Compound & System & Method & Remark & Molecular E$_{ads}$, negative for exothermic adsorption [eV] \\
\hline
a-HfO$_{2}$ (6.7 OH/nm²) & dichlorobis(cyclopentadienyl)hafnium adsorbed, surface cell area 1.19 nm² & r²SCAN+rVV10 & not checked against measurements; one patch of a glass that a learned potential made & -1.34 \\
β-Si3N4(0001) with 6.0 OH and 6.0 NH per nm², carrying the product of Mo(CO)6 → Mo(CO)5* + CO & H2 adsorbed, 1.50 nm² cell & HSE06-D3(BJ)//r²SCAN+rVV10 & not checked against measurements; the slab has a lower form & -0.10 \\
a-SiO$_{2}$ (4.1 OH/nm²) & tricarbonyl(trimethylenemethane)ruthenium adsorbed on a full inhibitor layer of (3-aminopropyl)triethoxysilane (bound by APTES + H* → SiC7H18NO2* + C2H6O; 1.4 per nm²), less one molecule per cell,, surface cell area 1.45 nm² & ωB97M-V//r²SCAN+rVV10 & not checked against measurements; one patch of a glass that a learned potential made; the slab has a lower form & -0.80 \\
bare W(110) & tricarbonyl(trimethylenemethane)ruthenium adsorbed on a full inhibitor layer of pyridine (bound by pyridine → C5H4N* + ½ H2; 4.7 per nm²), 1.48 nm² cell & rev-vdW-DF2//r²SCAN+rVV10 & not checked against measurements & -0.40 \\
H/O/TiN(111) with a full O layer on the next-layer N sites and an H:O ratio of 1:3, H sitting on O & HfI4 adsorbed, surface cell area 0.93 nm² & optB88-vdW//r²SCAN+rVV10 & not checked against measurements & -1.47 \\
clean ruthenium (0001) surface & HfCl4 adsorbed on a full inhibitor layer of aniline (bound by aniline → C6H6N* + ½ H2; 1.9 per nm²), less one molecule per cell,, surface cell area 1.57 nm² & rev-vdW-DF2//r²SCAN+rVV10 & not checked against measurements & -2.94 \\
clean copper (111) surface & 3-hexyne adsorbed, surface cell area 0.88 nm² & optB88-vdW//r²SCAN+rVV10 & not checked against measurements & -1.36 \\
a-Al$_{2}$O$_{3}$ (7.2 OH/nm²) & H2 adsorbed on a full inhibitor layer of (diethylamino)trimethylsilane (bound by SiMe3(NEt2) + H* → SiC3H9* + C4H11N; 2.7 per nm²), surface cell area 1.11 nm² & HSE06-D3(BJ)//r²SCAN+rVV10 & r2SCAN+rVV10 missed its lab check on layers' densities and losses; one patch of a glass that a learned potential made; the slab has a lower form & -0.07 \\
clean molybdenum (110) surface & RuO4 adsorbed, surface cell area 1.12 nm² & r²SCAN+rVV10 & - & -8.91 \\
amorphous WO3 with 4.1 OH per nm² (a model of tungsten's native oxide) & bis(acetylacetonato)dioxomolybdenum adsorbed, 1.46 nm² cell & optB88-vdW//r²SCAN+rVV10 & not checked against measurements; one patch of a glass that a learned potential made & -1.67 \\